Computed values

crystal; space group; case; functional; remark; result
NaAcFeH6; No. 156; neutral actinium vacancy, 54-atom cell; revTPSS; -; "total magnetic moment per cell 3 μ_B; highest spin moment of any atom 0.962 μ_B"
NaHSe; No. 40; substitutional arsenic on the selenium site, 1 in 16; TASK; -; "total magnetic moment per cell 0.998 μ_B; highest spin moment of any atom 0.415 μ_B"
CaIn2Te4; No. 66; substitutional bismuth on the tellurium site (site 2 of 2), 1 in 16; GGA-PBEsol; -; "total magnetic moment per cell 1 μ_B; highest spin moment of any atom 0.274 μ_B"
rhombohedral β-CuCNS; -; substitutional manganese on the copper site, 1 in 8; DFT-LDA; -; "total magnetic moment per cell 4 μ_B; highest spin moment of any atom 3.486 μ_B"
KNiIrCl6; No. 149; neutral chlorine vacancy, 27-atom cell; DFT-LDA; -; "total magnetic moment per cell 5 μ_B; highest spin moment of any atom 1.358 μ_B"
L12 MnNi3; No. 221; substitutional niobium on the nickel site, 1 in 24; r²SCAN; doubtful; total magnetic moment per cell 42.94 μ_B
cubic perovskite TlMnCl3; -; substitutional indium on the manganese site, 1 in 6; r²SCAN; -; "total magnetic moment per cell 4 μ_B; highest spin moment of any atom 4.487 μ_B"
orthorhombic-II HfO2; -; substitutional gadolinium on the hafnium site, 25% Gd; PBEsol+U; -; "total magnetic moment per cell 6 μ_B; highest spin moment of any atom 6.837 μ_B"
KNaSmTaO5; No. 129; substitutional silver on the sodium site, 1 in 4; r²SCAN; -; "total magnetic moment per cell 20 μ_B; highest spin moment of any atom 4.859 μ_B"
Sr2Ti2As2OF2; No. 139; substitutional manganese on the titanium site, 25% Mn; HSE; -; "total magnetic moment per cell 5.678 μ_B; highest spin moment of any atom 4.168 μ_B"
Na3InCl6; R-3; neutral Na interstitial, 30-atom cell; mBJ; -; "total magnetic moment per cell 1 μ_B; highest spin moment of any atom 0.569 μ_B"
BC8 Si; -; chromium substitutional, 1 in 64; GGA-PBEsol; doubtful: the moment doesn't fit the electron count, so bands are partly filled on this k-mesh; "total magnetic moment per cell 2.25 μ_B; highest spin moment of any atom 2.097 μ_B"
post-perovskite NaZnF3; -; neutral fluorine vacancy (site 2 of 2), 30-atom cell; SCAN+rVV10; -; "total magnetic moment per cell 1 μ_B; highest spin moment of any atom 0.142 μ_B"
La4Ti3O12; R-3; Bi substituting for Ti (site 2 of 2), 1 in 6; r2SCAN+D3(BJ); -; "total magnetic moment per cell 1 μ_B; highest spin moment of any atom 0.186 μ_B"
Mg5VO6; No. 12; neutral fluorine at an interstitial site, 36-atom cell; TASK; -; "total magnetic moment per cell 8.015 μ_B; highest spin moment of any atom 2.712 μ_B"
IrCo7; Fm-3m; neutral Ir-on-Co antisite (next to 12 Co), 32-atom cell; GGA-PBEsol; doubtful; total magnetic moment per cell 41.37 μ_B
Zr2N2O; Immm; V substituting for Zr, under +3% of biaxial strain in the (100) plane (on the ordered crystal's own axes), 25% V; DFT-LDA; -; "total magnetic moment per cell 0.929 μ_B; highest spin moment of any atom 0.807 μ_B"
LiLa2FeO6; No. 148; substitutional bromine on the iron site, 1 in 4; optB88-vdW; not the ground state; "total magnetic moment per cell 9.002 μ_B; highest spin moment of any atom 2.254 μ_B"
half-Heusler TiPtGe; F-43m; Na substituting for Ge, 1 in 8; mBJ; doubtful: the moment doesn't fit the electron count, so bands are partly filled on this k-mesh; "total magnetic moment per cell 1.667 μ_B; highest spin moment of any atom 0.431 μ_B"
Cu2MnSiS4; Pmn21; Te substituting for S (site 2 of 3), 1 in 16; GGA-PBEsol; -; "total magnetic moment per cell 20 μ_B; highest spin moment of any atom 4.068 μ_B"
2H-SnS2; -; substitutional lithium on the tin site, 1 in 9; optB88-vdW; doubtful: the moment doesn't fit the electron count, so bands are partly filled on this k-mesh; "total magnetic moment per cell 0.760 μ_B; highest spin moment of any atom 0.058 μ_B"
Ga4Al3N3P4; No. 8; neutral aluminum vacancy (next to 1 N), 42-atom cell; r2SCANh; doubtful: the moment doesn't fit the electron count, so bands are partly filled on this k-mesh; "total magnetic moment per cell 0.500 μ_B; highest spin moment of any atom 0.147 μ_B"
HfV2O7; Pa-3; Ge substituting for V, 1 in 8; r²SCAN; -; "total magnetic moment per cell 1 μ_B; highest spin moment of any atom 0.114 μ_B"
KNbO3; No. 38; substitutional ruthenium on the niobium site, 1 in 8; GGA-PBEsol; -; "total magnetic moment per cell 3 μ_B; highest spin moment of any atom 1.420 μ_B"